At the GGA-PBEsol level, body-centered tetragonal Ga(101) surface (d_slab = 9.5 Å) shows a theoretical band gap Eg of 0.00 eV. In the lab, bulk Ga (phase not stated) shows a band gap of 0 eV (a metal, no gap).
At the PET-OMAD-S (machine-learned potential) level, ordered Sc0.4In0.6N (No. 160) shows a lowest zone-center optical phonon frequency (negative if imaginary) of 48.62 cm^-1.
At the TM level, Sn incorporated on the Nb sublattice in cubic double perovskite Sr2AlNbO6 (1/4 substitution) (remark: doubtful: it includes the strain energy of another functional's geometry) shows an energy of substitution of 5.67 eV.
According to HSE12, the (010) surface of Ag5Cu (Amm2) (5.6 Å film) (remark: doubtful: it includes the strain energy of another functional's geometry) has a surface formation energy of 0.97 J/m^2.
According to N12, the (101) surface of LaRu2Sb2 (I4/mmm) (4.1 Å film) has a theoretical band gap Eg of 0.00 eV.
According to GGA-PBEsol, Zn2PbSnTe4 (No. 10) has an atomic volume of 27.0 Å3/atom.
According to r²SCAN+D3(BJ), Mo3Zn2N (P4132) has an atomic volume of 12.8 Å3/atom.
At the BLYP level, Cu2AsCl(11-20) surface (No. 156) (d_slab = 5.0 Å) shows a valence band maximum below the vacuum level of 4.48 eV.
At the GGA-PBEsol level, Pt3Cu4Al (No. 160) shows a ΔHf of -0.10 eV/atom.
At the r²SCAN level, Ti4AgAu5 (No. 65) (remark: doubtful: the cells may be in different spin or electronic states, so their differences needn't come from the stated change) shows a mean Ag–neighbor distance (10 nearest neighbors) of 2.862 Å.
At the LDA level, a 2D sheet of As2Te3 shows a theoretical maximum bandgap in the neighbourhood of the Fermi energy of 0.586 eV and a theoretical ε(lowest unoccupied) − ε(highest occupied) of 0.586 eV.
According to optB88-vdW, Ga incorporated on the B sublattice (6-fold site) in Nb7Ru6B8 (No. 175) (1/16 substitution) has an electronic DOS in a window of about ±0.4 eV centered on the Fermi energy of 0.449 states/eV per atom.